Simulation summary

When Pb2SnS2Te (space group P-3m1) ([0001] axis strained by +2.4%, remaining dimensions unchanged) is calculated with WC, the energy difference ΔE with respect to the unstrained lattice is 3.509 meV/atom and the uniaxial stress σ (positive in tension) is 1.768 GPa.
We ran PBEsol on Cs2NaIrCl6 (space group Fm-3m) ([110] axis strained by +1.6%, remaining dimensions unchanged) and found that its energy difference ΔE with respect to the unstrained lattice is 0.804 meV/atom and its uniaxial stress σ (positive in tension) is 0.588 GPa.
When RbInSe (space group Cmcm) (+1% uniaxial deformation along [010]) is calculated with PBEsol, the energy difference ΔE with respect to the unstrained lattice is 0.403 meV/atom and the uniaxial stress σ (positive in tension) is 0.382 GPa.
When hexagonal MoTe2 (biaxially strained by +1% in the (0001) plane) is calculated with r²SCAN+rVV10, the energy difference ΔE with respect to the unstrained lattice is 2.242 meV/atom and the direction-averaged in-plane stress σip (positive for tension) is 1.502 GPa.